{"formula": "Nb₂Co₅Ir", "sg": "I4/mmm", "xc": "BEEF-vdW", "DOS within ~0.4 eV of E_F [states/eV per atom]": 1.031, "mixing enthalpy with respect to Pm3̄m NbIr₃ and Pm3̄m NbCo₃ [meV atom⁻¹]": 10.80}
{"formula": "HfZr₂Ti₃N₆", "sg": "P2/m", "case": "carbon-for-nitrogen substitution (next to 4 Ti and 2 Zr), 1 in 12", "xc": "rev-vdW-DF2", "DOS within ~0.4 eV of E_F [states/eV per atom]": 0.400}